{"formula": "amorphous-phase In₂O₃", "case": "In atom (bonded to 5 O; 3.64 Å from the defect) at an O vacancy (charge +2; the missing O was bonded to 3 In; nearest metals In at 2.2 Å, In at 2.4 Å, In at 2.6 Å, In at 3.2 Å and In at 3.6 Å)", "xc": "DFT-r2SCAN", "remark": "not checked against measurements; a learned potential made the glass; without the cell's charged background, about 0.2 eV higher per unit of positive charge; with the core hole its sign may differ", "ΔE_B(In 1s, initial state) with respect to the pristine-film In average [eV]": -0.05, "initial-state chemical shift of the In 1s XPS binding energy from the same atom's defect-free value [eV]": -0.12}